Mg2MnCdSeTe3 in Pm, on the lattice of Mg2CdHgSeTe3
functional: r2SCAN meta-GGA
theoretical VBM–CBM gap: 1.58 eV

AsSbSTe2 in Cm
functional: vdW-DF-C09
theoretical VBM–CBM gap: 0.00 eV

Cu1 Ru1 W1 in I4mm, (110) biaxial strain, ε = +1%
functional: DFT (PBEsol)
theoretical VBM–CBM gap: 0.00 eV

C$_{16}$H$_{11}$ClO in P1
functional: rVV10
theoretical VBM–CBM gap: 2.11 eV

Co1 Ni4 Pt1 in Pmmm, with the lattice vectors of MnCoNi$_4$
functional: r2SCAN meta-GGA
theoretical VBM–CBM gap: 0.00 eV

Mo1 S2 Te2 Zr1 in P$\bar{6}$m2, with the lattice vectors of TiMoS$_2$Te$_2$
functional: HSE12
theoretical VBM–CBM gap: 0.00 eV

S3 Sb2 in R$\bar{3}$c
functional: DFT (PBEsol)
remark: doubtful: it relaxed to a cell whose proportions differ from the given one's by over 8%
theoretical VBM–CBM gap: 0.57 eV
measured: S3 Sb2 (stibnite, Pnma): band gap = 1.72 eV

Ge3 Si8 Sn9 in C2
functional: HSE06 hybrid DFT
theoretical VBM–CBM gap: 0.44 eV

Al in R$\bar{3}$m, at 5 GPa
functional: HSE06 hybrid DFT
theoretical VBM–CBM gap: 0.00 eV
measured: Al (phase not stated) at ambient pressure: band gap = 0 eV (a metal, no gap)

Cd4 Ge1 O8 Si1 in P2/m, (010) biaxial strain, ε = +0.8%
functional: GLLB-SC
theoretical VBM–CBM gap: 2.29 eV

Ag1 Au1 in P2$_1$/m
functional: optB88-vdW
theoretical VBM–CBM gap: 0.00 eV

In6 O12 W1 in R$\bar{3}$, (11$\bar{2}$0) biaxial strain, ε$_∥$ = +1.5%, ε$_⊥$ = 0
functional: CAM-B3LYP
theoretical VBM–CBM gap: 6.47 eV

C8H18N2O4 in C2/m
functional: sX-LDA
theoretical VBM–CBM gap: 6.77 eV

Au1 Ca1 F5 in P$\bar{1}$
functional: PBE0+SOC
theoretical VBM–CBM gap: 5.49 eV

Ag1 Al4 Ni1 Ru2 in P4mm
functional: HSE06 hybrid DFT
theoretical VBM–CBM gap: 0.00 eV

As1 Rh4 Zn3 in I4/mmm, with the lattice vectors of Rh$_4$Zn$_3$Sb
functional: HSE06 hybrid DFT
theoretical VBM–CBM gap: 0.00 eV